{"formula": "bare, distorted (100) surface of cubic TaN", "case": "surface Ta atom (bonded to 5 N, and to N of the adsorbate; 0.6 Å below the adsorbate-free surface's top heavy atom) beside intact adsorbed SiMe3(NHSiMe3), coverage 0.65 per nm²", "xc": "r²SCAN ΔSCF on r²SCAN+rVV10 geometries", "remark": "its lab check passed, but had no case like this; the thin slab distorts; the surface is metastable, as it has a lower form; the slab is probably too thin, so it may be 0.4 eV off; its calibration, in a metal, may not carry over; at best metastable, as a reacted form is lower", "Fermi-referenced Ta 4f7/2 XPS binding energy calibrated to a single measured peak [eV]": 24.05}